Calculated properties

r²SCAN on r²SCAN+rVV10 geometries predicts that a surface Zr atom (bonded to 6 O, and to O of the adsorbate; 1.7 Å below the adsorbate-free surface's top heavy atom) beside intact adsorbed iPrOH on hydroxylated monoclinic ZrO2(-111) surface (4.5 bridging OH/nm²) (at a coverage of 0.75/nm²) (remark: a bond of the surface opens) has a Bader charge on Zr in the ground state of 2.65 e and a final-state partial charge on Zr from Bader analysis, including the charge of the core hole of 2.70 e.